## orthorhombic Ba1 O5 Sr1 Tc1 (space group Pnma)
HSE06 results
computed Eg: 1.23 eV

## trigonal Ge1 O4 Si1 (space group P3121)
HSE06 results
computed Eg: 6.51 eV

## orthorhombic B2 N4 Sr3 (space group Cmmm)
evGW0 results
computed Eg: 3.95 eV

## ZrMo2O8 (space group C2)
HSE06 results
computed Eg: 2.82 eV

## half-Heusler LiAlGe
r2SCAN results
computed Eg: 0.30 eV

## strontium carbide-II
HSE06 results
computed Eg: 3.48 eV

## orthorhombic Hf1 Mg3 O20 Ta6 (space group Cmm2)
HSE06 results
computed Eg: 4.57 eV

## monoclinic As1 Cs4 S3 Ta1 (space group P21)
HSE06+D3 results
computed Eg: 2.81 eV